First-principles data

Crystal & Symmetry & Method & Average QTAIM charge of Sr [e] & Average QTAIM charge of Cu [e] & Average QTAIM charge of Hg [e] & Average QTAIM charge of F [e] \\
\hline
triclinic SrCuHg2F8 & P-1 & r2SCAN+U & 1.73 & 1.42 & 1.36 & -0.73 \\